Simulation summary

According to r2SCAN, orthorhombic Rh₃LaSb [Imma] has an electrons per atom (filled shells, Sb 5s) of 1.5, a band centre from the Fermi level (filled shells, Sb 5s) of -10.44 eV, an electrons per atom (filled shells, Sb 5p) of 3.3 and a band centre from the Fermi level (filled shells, Sb 5p) of -3.99 eV. At the r2SCAN level, double perovskite UMgSr₂O₆ shows an electrons per atom (filled shells, U 6d) of 1.8, a band centre from the valence band top (filled shells, U 6d) of -2.96 eV, an electrons per atom (filled shells, U 5f) of 2.5, a band centre from the valence band top (filled shells, U 5f) of -1.69 eV, an electrons per atom (filled shells, O 2p) of 4.9 and a band centre from the valence band top (filled shells, O 2p) of -1.79 eV. According to r2SCAN, tetragonal PtTiZr₂N [P4/mmm] has an electrons per atom (filled shells, N 2p) of 4.1 and a band centre from the Fermi level (filled shells, N 2p) of -5.20 eV. At the r2SCAN level, monoclinic Pd₄La₃Si₂ [C2/m] shows an electrons per atom (filled shells, Si 3p) of 2.9 and a band centre from the Fermi level (filled shells, Si 3p) of -2.84 eV. At the r2SCAN+rVV10 level, TlPbPS4 [P21/m] shows an electrons per atom (filled shells, Tl 6s) of 1.9, a band centre from the valence band top (filled shells, Tl 6s) of -3.70 eV, an electrons per atom (filled shells, Tl 6p) of 0.9, an electrons per atom (filled shells, Pb 6s) of 2.0, a band centre from the valence band top (filled shells, Pb 6s) of -6.56 eV and an electrons per atom (filled shells, Pb 6p) of 1.4. At the r2SCAN+rVV10 level, tetragonal La₅S₈ [I4̄] shows an electrons per atom (filled shells, La 5d) of 1.8, an electrons per atom (filled shells, La 4f) of 0.2, a band centre from the Fermi level (filled shells, La 4f) of -1.49 eV, an electrons per atom (filled shells, S 3p) of 4.7 and a band centre from the Fermi level (filled shells, S 3p) of -1.95 eV. At the r2SCAN+rVV10 level, monoclinic C₂₀H₂₈Na₂O₂₆Zn [C2/m] shows an electrons per atom (filled shells, O 2p) of 4.8 and a band centre from the valence band top (filled shells, O 2p) of -3.21 eV. At the r2SCAN level, CaCr4S8 [R-3m] shows an electrons per atom (filled shells, Cr 3d) of 4.7, a band centre from the Fermi level (filled shells, Cr 3d) of -2.17 eV, an electrons per atom (filled shells, S 3p) of 4.7 and a band centre from the Fermi level (filled shells, S 3p) of -2.75 eV.